Computed values

r²SCAN gives neutral interstitial B in cubic Rh6Sc2B (Fm-3m) (36-atom supercell, referenced to the pure elements) a formation energy of 0.28 eV. MACE-MPA-0 (machine-learned potential) gives the (001) face of tetragonal Cu3NiPt2 (I4_1/amd) (22.0 Å slab) a surface energy of 1.50 J/m2. r²SCAN gives orthorhombic Al2PSb (Fdd2) a hole mass (harmonic mean over directions) of 0.334 m_e. GGA-PBEsol predicts that the (100) face of tetragonal VTi2C3 (I4/mmm) (4.5 Å slab) (remark: doubtful) has a density of states within about 0.2 eV of the Fermi level of 0.465 states/eV per atom. r²SCAN gives a neutral Pt-on-Rh antisite in tetragonal PtRhIr2 (P4/mmm) (32-atom supercell, referenced to the pure elements) a formation energy of 0.31 eV. r²SCAN gives Au substituting for Cd in tetragonal HgCdTe2 (I-42d) (on 1 of 8 sublattice sites) a computed gap between filled and empty levels of 0.000 eV. MACE-MPA-0 (machine-learned potential) gives Nb substituting for W in tetragonal WCo2Si3 (P-4m2) (on 1 of 4 sublattice sites) a substitution energy of -0.68 eV. r²SCAN predicts that the (100) face of monoclinic In2Ag3Ca2 (C2/m) (5.1 Å slab) (remark: doubtful) has a density of states within about 0.2 eV of the Fermi level of 0.504 states/eV per atom. GGA-PBEsol predicts that the (001) surface of Ti5NbZn6 (Immm) (17.8 Å film) has a work function of 4.06 eV. r²SCAN predicts that a neutral missing Ga atom (next to 1 In, 2 Se and 1 Te) in a sheet of GaIn2TeSe2 (36 atoms per supercell) has a height between the outermost atoms of 5.600 Å, a mean outward shift of the defect site's first shell of neighbours of -0.184 Å and a largest shift of a host atom of 1.279 Å. GGA-PBEsol predicts that a neutral Xe interstitial defect in tetragonal MoHfO4 (I4_1/amd) (24-atom supercell, referenced to the pure elements) has a formation energy of 9.90 eV. r²SCAN predicts that a neutral missing Zr atom (next to 11 Zr) in hexagonal Zr11Y (P6/mmm) (36 atoms per supercell) has a density of states within about 0.4 eV of the Fermi level of 1.168 states/eV per atom.